Calculated properties

Ga₄In₅Zn [C2/m] was studied in r²SCAN, where its electric field gradient (EFG) Vzz at zinc nuclei equals -3.73 ×10²¹ V/m², its electric field gradient asymmetry η at the zinc nucleus equals 1, its Zn NQCC (absolute value) equals 11.0 MHz and its highest ν_NQR(Zn) equals 2.91 MHz. Within r²SCAN+rVV10, MgAg₂Rb₂Br₆ [C2/m] is found to have an electric field gradient (EFG) Vzz at magnesium nuclei of 1.00 ×10²¹ V/m², an electric field gradient asymmetry η at the magnesium nucleus of 0.12, a Mg NQCC (absolute value) of 4.80 MHz and a highest ν_NQR(Mg) of 1.44 MHz. Fr₃TeSe [P-6] was studied in r²SCAN+rVV10, where its electric field gradient (EFG) Vzz at selenium nuclei equals 60.8 ×10²¹ V/m² and its electric field gradient asymmetry η at the selenium nucleus equals 0.00. Within r²SCAN+rVV10, Sr₂AgTlI₆ [R3] is found to have an electric field gradient (EFG) Vzz at thallium nuclei of 1.31 ×10²¹ V/m², an electric field gradient asymmetry η at the thallium nucleus of 0.00, an electric field gradient (EFG) Vzz at silver nuclei of 0.10 ×10²¹ V/m² and an electric field gradient asymmetry η at the silver nucleus of 0.00. Within r²SCAN, SrNb4O6 [P4/mmm] is found to have an electric field gradient (EFG) Vzz at strontium nuclei of -0.33 ×10²¹ V/m², an electric field gradient asymmetry η at the strontium nucleus of 0.00, a Sr NQCC (absolute value) of 2.45 MHz and a highest ν_NQR(Sr) of 0.408 MHz. Ba2CaP2 [P21/c] was studied in r²SCAN+rVV10, where its electric field gradient (EFG) Vzz at calcium nuclei equals 1.25 ×10²¹ V/m², its electric field gradient asymmetry η at the calcium nucleus equals 0.32, its Ca NQCC (absolute value) equals 1.23 MHz and its highest ν_NQR(Ca) equals 0.261 MHz. V₂CeBaO₈ [P-3m1] was studied in r²SCAN, where its electric field gradient (EFG) Vzz at barium nuclei equals -15.8 ×10²¹ V/m², its electric field gradient asymmetry η at the barium nucleus equals 0.00, its Ba NQCC (absolute value) equals 89.9 MHz, its highest ν_NQR(Ba) equals 45.0 MHz, its electric field gradient (EFG) Vzz at cerium nuclei equals -23.4 ×10²¹ V/m² and its electric field gradient asymmetry η at the cerium nucleus equals 0.00. Within r²SCAN, Cs4Ag3SrF12 [Im-3m] is found to have an electric field gradient (EFG) Vzz at strontium nuclei of 0.00 ×10²¹ V/m².